Calculated properties

Task: estimate the r2SCAN+rVV10 with HSE06 band edges result for Au(111) on top of CaF2(111) (remark: this method failed a lab check: a barrier's change between two metals on one substrate).
Answer: electron barrier 4.57 eV and hole barrier 4.92 eV

Q: What does r2SCAN with hybrid band edges give for the InGaAs2/a-Si0.9Ge0.1O2 interface (remark: a learned potential made the glass; this method failed its lab check)?
A: The electron barrier is 4.297 eV and the hole barrier is 4.426 eV.

Task: estimate the r2SCAN+rVV10 with HSE06 band edges result for TiIr3(100) on top of CaGe2O5(010) (remark: this method failed a lab check: a barrier's change between two metals on one substrate).
Answer: electron barrier 0.87 eV and hole barrier 3.80 eV

Task: estimate the r2SCAN with HSE06 band edges result for NiP3 on InAlAs2(110) (remark: this method failed its lab check).
Answer: electron barrier 0.70 eV and hole barrier 0.66 eV